First-principles data

| Formula | Case | Theory | Remark | Result |
|---|---|---|---|---|
| amorphous oxide of In and Zn in the atomic ratio 5:1 | O atom (bonded to 3 In and 1 Zn; 3.50 Å from the defect) at interstitial H (charge -1; as H on metal; nearest metals In at 1.8 Å, In at 2.6 Å, In at 2.7 Å, In at 3.0 Å and In at 3.1 Å) | LAK on r2SCAN geometries | such values missed their lab check; a learned potential made the glass; usually not the lowest form at this charge; the sign means little, as η is near 1 | nuclear quadrupole coupling constant C_Q of ¹⁷O 1.73 MHz |
| a-In–Ga–Zn–O with cation ratio In:Ga:Zn = 1:3:2 | O atom (bonded to 2 In and 1 Ga at 1.85 to 2.09 Å), defect-free, quenched sample 4 | LAK on r2SCAN geometries | such values missed their lab check; a learned potential made the glass | nuclear quadrupole coupling constant C_Q of ¹⁷O 4.15 MHz |
| InGaZnO4 in the amorphous state | O atom (bonded to 1 In, 1 Ga and 2 Zn; 2.60 Å from the defect) at interstitial H (charge +1; as a hydroxyl; nearest metals Zn at 2.5 Å, Ga at 2.5 Å, In at 2.6 Å, Zn at 2.6 Å and In at 2.9 Å) | LAK on r2SCAN geometries | such values missed their lab check; a learned potential made the glass; includes a lasting rearrangement of the glass | nuclear quadrupole coupling constant C_Q of ¹⁷O 1.97 MHz |
| amorphous In-Ga-Zn oxide (In:Ga:Zn = 2:1:1) | O atom (bonded to 1 In, 1 Ga and 1 Zn; 2.79 Å from the defect) at an O vacancy (charge 0; the missing O was bonded to 2 Ga and 1 Zn; nearest metals Ga at 1.4 Å, Ga at 1.5 Å, Zn at 2.1 Å, Ga at 2.8 Å and Ga at 3.7 Å) | LAK on r2SCAN geometries | such values missed their lab check; a learned potential made the glass | nuclear quadrupole coupling constant C_Q of ¹⁷O 4.73 MHz |
| a-In–Ga–Zn–O with cation ratio In:Ga:Zn = 3:1:2 | O atom (bonded to 3 In and 1 Ga at 1.89 to 2.37 Å), defect-free, quenched sample 2 | LAK on r2SCAN geometries | such values missed their lab check; a learned potential made the glass; the sign means little, as η is near 1 | nuclear quadrupole coupling constant C_Q of ¹⁷O 2.35 MHz |
| amorphous oxide of In and Ga in the atomic ratio 1:2 | O atom (bonded to 2 In and 2 Ga; 3.51 Å from the defect) at interstitial H (charge -1; as a hydroxyl; nearest metals Ga at 2.5 Å, In at 2.6 Å, Ga at 2.6 Å, In at 2.8 Å and Ga at 2.9 Å) | r2SCAN | such values missed their lab check; a learned potential made the glass; metals trap two of the electrons, and in HSE06 such forms are almost never as stable as charge +1; includes a lasting rearrangement of the glass | nuclear quadrupole coupling constant C_Q of ¹⁷O -3.64 MHz; electric-field-gradient (EFG) asymmetry η 0.41 |
| a-In–Ga–Zn–O with cation ratio In:Ga:Zn = 3:1:1 | O atom (bonded to 3 In; to 4 In without the defect; 3.31 Å from the defect) at an O vacancy (charge +2; the missing O was bonded to 3 In and 1 Ga; nearest metals Ga at 2.1 Å, In at 2.5 Å, In at 2.5 Å, In at 2.7 Å and In at 3.3 Å) | HSE06 on r2SCAN geometries | such values missed their lab check; a learned potential made the glass | nuclear quadrupole coupling constant C_Q of ¹⁷O 4.48 MHz |
| amorphous oxide of In and Ga in the atomic ratio 1:5 | O atom (bonded to 3 Ga; 3.10 Å from the defect) at interstitial H (charge +1; as a hydroxyl; nearest metals Ga at 2.4 Å, Ga at 2.5 Å, In at 2.7 Å, Ga at 2.8 Å and Ga at 3.0 Å) | r2SCAN | such values missed their lab check; a learned potential made the glass | nuclear quadrupole coupling constant C_Q of ¹⁷O 5.94 MHz; electric-field-gradient (EFG) asymmetry η 0.42 |
| a-In–Ga–Zn–O with cation ratio In:Ga:Zn = 1:1:4 | O atom (bonded to 1 In, 1 Ga and 2 Zn at 1.87 to 2.32 Å), defect-free, quenched sample 1 | r2SCAN with semicore states | such values missed their lab check; a learned potential made the glass | nuclear quadrupole coupling constant C_Q of ¹⁷O 1.62 MHz |
| amorphous oxide of Ga and Zn in the atomic ratio 5:1 | O atom (bonded to 4 Ga at 1.91 to 2.13 Å), defect-free, quenched sample 1 | r2SCAN with semicore states | such values missed their lab check; a learned potential made the glass | nuclear quadrupole coupling constant C_Q of ¹⁷O 1.60 MHz |
| a-In–Ga–Zn–O with cation ratio In:Ga:Zn = 1:2:1 | O atom (neighbours Ga at 1.81 Å (which has 4 O), Ga at 1.92 Å (5 O), In at 2.19 Å (6 O); 1.67 Å from the defect) at an O vacancy (charge +2; the missing O was bonded to 3 Ga; nearest metals Ga at 2.0 Å, Ga at 2.1 Å, Ga at 2.2 Å, Zn at 2.7 Å and Zn at 3.1 Å) | r2SCAN | such values missed their lab check; a learned potential made the glass | nuclear quadrupole coupling constant C_Q of ¹⁷O 5.67 MHz; electric-field-gradient (EFG) asymmetry η 0.29 |
| a-In–Ga–Zn–O with cation ratio In:Ga:Zn = 5:1:3 | O atom (bonded to 2 In and 2 Zn; 3.13 Å from the defect) at interstitial H (charge -1; as H on metal; nearest metals Zn at 1.7 Å, Zn at 1.8 Å, Zn at 1.9 Å, In at 3.3 Å and In at 3.3 Å) | LAK on r2SCAN geometries | such values missed their lab check; a learned potential made the glass; usually not the lowest form at this charge | nuclear quadrupole coupling constant C_Q of ¹⁷O -1.99 MHz |